1. MgZn2S3 (P31m), P substituting for S (next to 4 Zn), 1 in 18: DFT (PBEsol) (remark: doubtful: the moment doesn't fit the electron count, so bands are partly filled on this k-mesh) net spin moment of the cell 0.505 μB, largest spin moment on one atom 0.101 μB
2. Ba2ZrTiO6 (barium zirconium titanium oxide) (Fm-3m), niobium atom occupying a zirconium lattice site, 1-in-4 replacement: N12 (remark: doubtful) net spin moment of the cell 0.331 μB, largest spin moment on one atom 0.112 μB
3. K2Li2SeTe (P4mm), phosphorus atom occupying a tellurium lattice site, 1-in-4 replacement: DFT (r2SCAN) net spin moment of the cell 1 μB, largest spin moment on one atom 0.498 μB
4. NaCaCrH6 (sodium calcium chromium hydride) (F-43m), manganese atom occupying a chromium lattice site, 1-in-4 replacement: mBJ net spin moment of the cell 11 μB, largest spin moment on one atom 2.807 μB
5. In4Ga3Sb7 (Cm), neutral Sb-on-Ga antisite (site 1 of 3), 42-atom cell: DFT (PBEsol) (remark: doubtful) net spin moment of the cell 0.444 μB, largest spin moment on one atom 0.053 μB
6. β-PbO2 (P42/mnm), Rh substituting for Pb, 1 in 8: AM05 (remark: doubtful: the moment doesn't fit the electron count, so bands are partly filled on this k-mesh) net spin moment of the cell 1.222 μB, largest spin moment on one atom 0.654 μB
7. MgZnS2 (magnesium zinc sulfide) (P-4m2), gallium atom occupying a zinc lattice site, 1-in-8 replacement: DFT (PBEsol) net spin moment of the cell 0.926 μB, largest spin moment on one atom 0.225 μB
8. In2Ti2O7 (indium titanium oxide) (C2/m), phosphorus atom occupying an oxygen lattice site (2-fold site), 1-in-21 replacement: SOGGA11 net spin moment of the cell 1 μB, largest spin moment on one atom 0.325 μB
9. Ga3AlAs4 (Pmm2), neutral Al-on-As antisite (next to 2 Al and 2 Ga), 32-atom cell: rVV10 (remark: doubtful: the moment doesn't fit the electron count, so bands are partly filled on this k-mesh) net spin moment of the cell 0.886 μB, largest spin moment on one atom 0.067 μB
10. Mg3MoO6 (magnesium molybdenum oxide) (R3), lithium atom occupying a magnesium lattice site (site 1 of 3), 1-in-21 replacement: MS-B86bl net spin moment of the cell 1 μB, largest spin moment on one atom 0.176 μB
11. VWMoMn intermetallic (F-43m), neutral antisite vanadium on the manganese sublattice, supercell of 32 atoms: DFT (r2SCAN) (remark: doubtful: the moment doesn't fit the electron count, so bands are partly filled on this k-mesh) net spin moment of the cell 2.889 μB, largest spin moment on one atom 1.990 μB
12. CeH2P2O6, Ta substituting for Ce in a sheet, 1 in 4: optB86b-vdW net spin moment of the cell 1 μB, largest spin moment on one atom 0.345 μB
13. NiTi2O5 (nickel titanium oxide) (Cmcm), neutral vacancy on the oxygen sublattice (next to 1 Ni and 2 Ti), supercell of 48 atoms: DFT (PBEsol) net spin moment of the cell 10 μB, largest spin moment on one atom 1.440 μB
14. Tl2InBiBr6 (R3), neutral H interstitial, 30-atom cell: BEEF-vdW net spin moment of the cell 1 μB, largest spin moment on one atom 0.291 μB
15. SrSc2O4 (strontium scandate) (Cmcm), neutral vacancy on the scandium sublattice, supercell of 42 atoms: BLYP net spin moment of the cell 2.997 μB, largest spin moment on one atom 0.584 μB
16. chalcopyrite zinc tin arsenide, tellurium atom occupying a zinc lattice site, 1-in-8 replacement: WC (remark: doubtful) net spin moment of the cell 0.211 μB, largest spin moment on one atom 0.077 μB